Computed values

| Compound | System | Method | Remark | Result |
|---|---|---|---|---|
| PtSi in contact with 6H-SiC (000$\bar{1}$) | - | r2SCAN | - | interfacial energy 1.29 J m-2 |
| β-Ga0.75Al1.25O3/β-Ga0.5Al1.5O3 heterostructure, coherently strained to (001)-oriented β-Ga0.75Al1.25O3 | - | a dielectric-dependent hybrid + SOC | this method failed a lab check: barrier for holes | VBM of the first layer relative to the second layer 0.087 eV |
| Zr$_{5}$Te$_{4}$ (100) [I4/m] grown on FeSi (110) [P2$_{1}$3] | - | r2SCAN+rVV10 | this method failed a lab check: work of separation | work of separation 1.98 J m-2 |
| Ru$_{2}$Si in contact with Si (111), with Sb segregation | - | r2SCAN with HSE06 band edges | this method failed its lab check | electron barrier height 0.49 eV; hole barrier height 0.63 eV |
| CdZnTe$_{2}$ (100) [P$\bar{4}$m2] [zincblende (110)] grown on LaAlO$_{3}$ (110) [Pm$\bar{3}$m] | - | r2SCAN+rVV10 | - | work of separation 0.53 J m-2; shortest interatomic distance across the interface 1.91 Å; potential step due to the interface dipole 0.74 eV |
| YSb (100) [Fm$\bar{3}$m] grown on InAs (100) [F$\bar{4}$3m] | - | r2SCAN+rVV10 | - | shortest interatomic distance across the interface 3.01 Å; potential step due to the interface dipole -0.38 eV |
| Ta$_{3}$N$_{5}$ (001) [Cmcm] grown on As$_{2}$Te$_{3}$ (100) [C2/m] | - | r2SCAN+rVV10 | - | work of separation 0.66 J m-2; shortest interatomic distance across the interface 3.05 Å; potential step due to the interface dipole -0.02 eV |
| interface between Pd$_{3}$Os and amorphous SiO$_{2}$ | - | r2SCAN | a learned potential made the glass | effective work function 4.607 eV; vacuum work function of the separated metal slab 4.730 eV; ideal work of separation with unrelaxed surfaces 0.465 J m-2 |
| P63/mmc MoS2(0001) on Pnma NdBO3(011) | - | r2SCAN+rVV10 with HSE06 band edges | 4f levels left out | VBM of the film relative to the substrate 0.24 eV; CBM of the film relative to the substrate -4.73 eV |
| SrN$_{6}$ (011) [Fddd] grown on LaLuO$_{3}$ (001) [Pnma] | - | r2SCAN+rVV10 | - | work of separation 1.25 J m-2; shortest interatomic distance across the interface 2.41 Å; potential step due to the interface dipole 1.01 eV |
| interface between Mo$_{3}$Nb and amorphous ZrO$_{2}$ | - | r2SCAN with HSE06 band edges | a learned potential made the glass; doubtful | hole barrier height 3.949 eV |
| RhSb in contact with AlGaAs$_{2}$ (110) | - | r2SCAN with HSE06 band edges | this method failed its lab check | electron barrier height 1.19 eV; hole barrier height 0.55 eV |
| La in contact with CdZnTe$_{2}$ (110) | - | r2SCAN with HSE06 band edges | this method failed a lab check: a barrier's change between two contacts on one III–V crystal; this method failed a lab check: a barrier's change between two nitrides or other such compounds on Si or Ge | electron barrier height 0.03 eV; hole barrier height 1.44 eV |
| amorphous Ge$_{0.6}$Al$_{0.4}$O$_{1.1}$N$_{0.47}$/Si heterojunction | - | dielectric-dependent PBE0 | a learned potential made the glass; this method failed its lab check | calculated insulator band gap 5.122 eV |
| PtZn in contact with β-Ga$_{2}$O$_{3}$ (100) | - | r2SCAN with HSE06 band edges | this method failed its lab check | electron barrier height 1.67 eV; hole barrier height 2.52 eV |
| Sn(100) on W-ended W2B(001) (CuAl2 structure) | - | r2SCAN+rVV10 | - | work of separation 3.27 J m-2; work of adhesion (capped at twice the metal surface energy) 1.19 J m-2; angle of contact 0 degrees; interface distance d$_{int}$ 2.23 Å |
| C2/m Pt3Si(10-1) on P-3m1 Sm2O2S(01-11) | - | r2SCAN+rVV10 | - | shortest interatomic distance across the interface 1.66 Å; potential step due to the interface dipole 1.32 eV |
| V(110) on SrO-ended SrTiO3(001) (cubic perovskite structure) | - | r2SCAN+rVV10 | this method failed a lab check: a work of adhesion's change between two substrates | work of separation 1.53 J m-2; work of adhesion (capped at twice the metal surface energy) 1.53 J m-2; angle of contact 118 degrees |
| ZrSe$_{2}$ (0001) [P$\bar{3}$m1]/MoS$_{2}$ (0001) [R3m] interface | - | r2SCAN+rVV10 with HSE06 band edges | - | VBM of the film relative to the substrate 0.01 eV; CBM of the film relative to the substrate -0.56 eV |
| Zr$_{5}$Ge$_{3}$ in contact with O-terminated diamond (111) | - | r2SCAN | - | interfacial energy -5.50 J m-2 |
| Nb$_{4}$AlC$_{3}$ (0001) [P6$_{3}$/mmc] grown on Mg$_{3}$Sb$_{2}$ (10$\bar{1}$1) [P$\bar{3}$m1] | - | r2SCAN+rVV10 | this method failed a lab check: work of separation | work of separation 2.12 J m-2 |
| ML SnS on an As (0001) electrode | - | r2SCAN+rVV10 | - | work of separation without relaxation 0.337 J m-2; vertical distance between the monolayer and the surface 3.175 Å; contact work function 4.352 eV; shift of the vacuum level caused by the 2D overlayer -0.107 eV |
| Na (110) in contact with LaOBr (001) (matlockite type) | - | r2SCAN+rVV10 | this method failed a lab check: a work of adhesion's change between two substrates | work of separation 0.18 J m-2; work of adhesion (capped at twice the metal surface energy) 0.18 J m-2; angle of contact 108 degrees |
| ML WSe$_{2}$ on a Fe (100) electrode | - | r2SCAN+rVV10 | - | work of separation without relaxation 0.967 J m-2; vertical distance between the monolayer and the surface 2.50 Å; contact work function 3.835 eV; shift of the vacuum level caused by the 2D overlayer 0.182 eV |
| AuCu on AlGaN2(0001) | - | r2SCAN | - | interfacial energy 1.51 J m-2 |
| amorphous Ge$_{2}$Y$_{2}$O$_{7}$/4H-SiC heterojunction | - | r2SCAN | a learned potential made the glass | gate dielectric density 4.584 g cm⁻³; optical dielectric constant of the insulator 3.280 |
| Fm-3m ErAs(100) on Amm2 KNbO3(100) | - | r2SCAN+rVV10 | this method failed a lab check: work of separation | work of separation 0.59 J m-2 |
| Ag3Sn on 6H-SiC(0001) | - | r2SCAN with HSE06 band edges | this method failed its lab check | electron barrier height 1.14 eV; hole barrier height 1.77 eV |
| ZrO$_{2}$ (101) [P4$_{2}$/nmc]/AlInN$_{2}$ (010) [Pmc2$_{1}$] [wurtzite (10-10)] interface | - | r2SCAN+rVV10 with HSE06 band edges | - | VBM of the film relative to the substrate -1.57 eV; CBM of the film relative to the substrate 1.60 eV |
| Fddd TiGe2(111) on Pnma BaCu2S2(001) | - | r2SCAN+rVV10 | - | shortest interatomic distance across the interface 2.29 Å; potential step due to the interface dipole -0.47 eV |
| CuGaSe$_{2}$ (110) [I$\bar{4}$2d]/ZnS (110) [F$\bar{4}$3m] interface | - | r2SCAN+rVV10 with HSE06 band edges | - | VBM of the film relative to the substrate 1.30 eV |
| C in place of Si at the interface of CoSi2(001) on Si(001), sevenfold | 1.69×10¹⁴ per cm² | HSE06 | another sort of site lies lower; the contact is strongly strained; an idealized interface; the same calculation in r2SCAN failed its lab check | energy on the substitutional site in the interior of Si relative to the main interface site -0.06 eV; E(Si site, 3rd atomic layer of Si) − E(main interface site) 0.00 eV; site energy w.r.t. the main interface site (substituting for Co, 1st CoSi$_{2}$ atomic layer) -0.43 eV; energy change on moving the impurity from the main interface site to the Si site in the bulk of CoSi$_{2}$ 2.17 eV |